First-principles data

At the HSE06@PBE level, the (010) face of AlBN2 [Cm, No. 8] (6.7 Å film) shows an ionization potential of 5.76 eV.
According to r2SCAN, the (001) surface of B20 RhGe [P213] (9.7 Å film) has an electron work function of 4.54 eV.
At the r2SCAN level, the point defect Cl_B (site 1 of 2) in ordered Ta0.5Nb0.5B [Amm2, No. 38] (7.14% Cl) shows an average DOS within approximately ±0.4 eV of the Fermi level of 0.315 states/eV per atom.
At the PBEsol level, the point defect H_i⁰ in ordered W0.6Mo0.4 [I4/mmm, No. 139] (25-atom cell) shows a largest host-atom relaxation distance of 0.069 Å.
According to HSE06, As substituting for O (site 1 of 9) in rhombohedral Ca3SiO5 [R3m] (1 in 15) has a calculated maximum bandgap in the neighbourhood of the Fermi energy of 3.411 eV, a calculated electronic gap between occupied and empty levels of 0.000 eV, a total spin moment ms of the cell of 1 μB and a maximum site-projected spin moment of 0.388 μB.
According to r2SCAN, the (111) face of NiCu2 [Fm-3m, No. 225] (9.3 Å film) (remark: doubtful: it includes the strain energy of another functional's geometry) has a γ_surf of 1.26 J m-2.
According to MACE-MPA-0+D3(BJ) (machine-learned potential), O substituting for N in cubic Hf3N4 [I-43d] (1 in 16) has a substitutional energy of -2.77 eV.
At the PET-OMat-S (machine-learned potential) level, the (11-20) face of BeGeAs2 [R3m, No. 160] (7.7 Å film) shows a γ_surf of 0.71 J m-2.
According to rSCAN, Ta2Fe2BiSb [P-4m2, No. 115] has a cell volume per atom of 17.8 A^3/atom.
According to LDA, the (010) face of GaAl3As3Sb [Cm, No. 8] (10.2 Å film) has an average distance from each atom to its closest neighbor of 2.450 Å, a vertical distance between the film's topmost and bottommost nuclei of 9.008 Å and a minimum nearest-neighbour distance of 2.393 Å.
According to PBEsol, Na2TeO3 [P-3] has a highest Γ-point phonon frequency of the simulation cell of 733.5 cm-1.
At the SCAN level, ordered Al0.75Ga0.25As [Pm-3m, No. 221] shows a formation energy of -0.18 eV atom⁻¹.